{"compound": "gas-phase ligand exchange via proton transfer GaF3 + CH3C(O)OH → Ga(CH3C(O)O)F2 + HF", "method": "r2SCAN-D4//ωB97X-D3(BJ)", "remark": "the same calculation in ωB97M-V missed its lab check on activation energies; the saddle lies below the separated products", "enthalpy barrier at 298 K with respect to the free reactants on the singlet potential energy surface [kJ/mol]": -78.3}
{"compound": "formation of Ir(PF3)4 and NH3 from IrH(PF3)4 and NH2 via gas-phase abstraction", "method": "ωB97M-V//ωB97X-D3(BJ)", "remark": "this method missed its lab check on activation energies; strong spin-orbit coupling is left out", "ΔH‡ (298 K, doublet path, vs. separated reactants) [kJ/mol]": -4.1}
{"compound": "gas-phase conversion of ReCl5 to ReCl4I via protonolysis by HI with release of HCl", "method": "PBE0-D3(BJ)//ωB97X-D3(BJ) (ωB97X-V for some structures)", "remark": "the same calculation in ωB97M-V missed its lab check on activation energies; strong spin-orbit coupling is left out", "enthalpy of activation at 298 K (triplet pathway, from separated reactants) [kJ/mol]": 4.6}
{"compound": "gas-phase reaction Sb(N(CH3)2)3 + CH3 → Sb(CH3NCH2)(N(CH3)2)2 + CH4", "method": "ωB97M-V//ωB97X-D3(BJ)", "remark": "this method missed its lab check on activation energies", "ΔH‡ (298 K, doublet path, vs. separated reactants) [kJ/mol]": 32.8}
{"compound": "gas-phase ligand-exchange reaction MoCl4 + GeH4 → MoHCl3 + GeH3Cl", "method": "PW6B95-D3(BJ)//ωB97X-D3(BJ)", "remark": "not checked against measurements", "enthalpy of activation at 298 K (triplet pathway, from separated reactants) [kJ/mol]": 98.5}
{"compound": "gas-phase conversion of Ta(CH3)3Cl2 to Ta(CH3CH2O)(CH3)2Cl2 via protonolysis by CH3CH2OH with release of CH4", "method": "PW6B95-D3(BJ)//ωB97X-D3(BJ)", "remark": "the same calculation in ωB97M-V missed its lab check on activation energies", "enthalpy barrier at 298 K with respect to the free reactants on the singlet potential energy surface [kJ/mol]": 26.7}
{"compound": "the gas-phase protolysis NbH3Cp2 + HCOOH → NbH3(HCOO)Cp + CpH", "method": "ωB97M-V//ωB97X-D3(BJ)", "remark": "this method missed its lab check on activation energies; part of the path wasn't followed, so the barrier may be higher", "enthalpy barrier at 298 K with respect to the free reactants on the singlet potential energy surface [kJ/mol]": 161.0}
{"compound": "the gas-phase protolysis NiCp2 + CH3C(O)OH → Ni(CH3C(O)O)Cp + CpH", "method": "PBE0-D3(BJ)//ωB97X-D3(BJ)", "remark": "the same calculation in ωB97M-V missed its lab check on activation energies", "enthalpy of activation at 298 K (triplet pathway, from separated reactants) [kJ/mol]": 57.2}
{"compound": "RuOF4 + SiH2Cl2 → RuO(SiHCl2)F3 + HF (silylation, gas phase)", "method": "r2SCAN-D4//ωB97X-D3(BJ)", "remark": "not checked against measurements", "enthalpy barrier at 298 K with respect to the free reactants on the singlet potential energy surface [kJ/mol]": 106.9}
{"compound": "the gas-phase ligand exchange CrO2Cl2 + Al(N(CH3)2)3 → CrO2(N(CH3)2)Cl + Al(N(CH3)2)2Cl", "method": "ωB97M-V//ωB97X-D3(BJ)", "remark": "not checked against measurements; part of the path wasn't followed, so the barrier may be higher", "enthalpy barrier at 298 K with respect to the free reactants on the singlet potential energy surface [kJ/mol]": -22.2}
{"compound": "gas-phase oxidative addition NbHCp2 + NH3 → NbH2(NH2)Cp2", "method": "PBE0-D3(BJ)//ωB97X-D3(BJ)", "remark": "the same calculation in ωB97M-V missed its lab check on activation energies", "enthalpy barrier at 298 K with respect to the free reactants on the singlet potential energy surface [kJ/mol]": 45.5}
{"compound": "gas-phase addition WOF4 + SiCl(CH3)3 → W(Si(CH3)3(O))ClF4", "method": "ωB97M-V//ωB97X-D3(BJ)", "remark": "not checked against measurements", "enthalpy barrier at 298 K with respect to the free reactants on the singlet potential energy surface [kJ/mol]": 79.9}
{"compound": "the gas-phase silylation Ti(CH3)2Cp2 + SiH4 → Ti(SiH3)(CH3)2Cp + CpH", "method": "r2SCAN-D4//ωB97X-D3(BJ)", "remark": "not checked against measurements; part of the path wasn't followed, so the barrier may be higher", "enthalpy barrier at 298 K with respect to the free reactants on the singlet potential energy surface [kJ/mol]": 200.4}
{"compound": "gas-phase reaction MoO2(acac)2 + SiH3NHSiH3 → MoO(N(SiH3)2)(acac)2(OH)", "system": "second reactant: a molecular model of an imide bridge; surface modeled: silicon nitride; acac: acetylacetonate", "method": "PBE0-D3(BJ)//ωB97X-D3(BJ)", "remark": "not checked against measurements; part of the path wasn't followed, so the barrier may be higher", "enthalpy barrier at 298 K with respect to the free reactants on the singlet potential energy surface [kJ/mol]": 112.9}
{"compound": "formation of Al(CH2)(CH3)2 and CHF3 from Al(CH3)3 and CF3 via gas-phase abstraction", "method": "ωB97M-V//ωB97X-D3(BJ)", "remark": "this method missed its lab check on activation energies", "ΔH‡ (298 K, doublet path, vs. separated reactants) [kJ/mol]": 25.3}
{"compound": "gas-phase conversion of Ta(CH3O)2Br3 to Ta(CH3O)3Br2 via protonolysis by CH3OH with release of HBr", "method": "r2SCAN-D4//ωB97X-D3(BJ)", "remark": "the same calculation in ωB97M-V missed its lab check on activation energies; the saddle lies below the separated products", "enthalpy barrier at 298 K with respect to the free reactants on the singlet potential energy surface [kJ/mol]": -15.4}